Computed values

With r²SCAN, we obtain for tetragonal NaAg2InF8 (#97) a mean Bader charge (Na) of 0.91 e, a mean Bader charge (Ag) of 1.28 e, a mean Bader charge (In) of 2.23 e and a mean Bader charge (F) of -0.71 e.
Calculations on orthorhombic Ca2Sb2O5 (#62) with r²SCAN yield a mean Bader charge (Ca) of 1.63 e, a mean Bader charge (Sb) of 1.79 e and a mean Bader charge (O) of -1.37 e.
With r²SCAN, we obtain for tetragonal Y5Ag2Bi (#140) a mean Bader charge (Y) of 1.36 e, a mean Bader charge (Ag) of -2.16 e and a mean Bader charge (Bi) of -2.14 e.
Calculations on rhombohedral ordered Ba0.8Ca0.2Po (#166) with r2SCAN+rVV10 yield a mean Bader charge (Ba) of 1.37 e, a mean Bader charge (Ca) of 1.47 e and a mean Bader charge (Po) of -1.39 e.